TcReB4 (C2/m, monoclinic), -1.5% biaxial strain in the (001) plane; DFT-PBEsol; volume per atom: 8.7 Å³/atom
CuPtCo (P3m1, trigonal), -1.6% biaxial strain in the (0001) plane; DFT-PBEsol; theoretical band gap: 0.00 eV
cuprite Cu2O, +6.75% shear strain between [001] and [110]; DFT-PBE; theoretical band gap: 0.42 eV [experiment: unstrained Cu2O (Pn-3m): band gap 2.0 eV (0 K)]
Al6Au4Rb (P-6m2, hexagonal), on the lattice of RbAu4In6; DFT (r2SCAN); ⟨dNN⟩: 2.937 Å; average Al-site bond length (first coordination sphere): 3.057 Å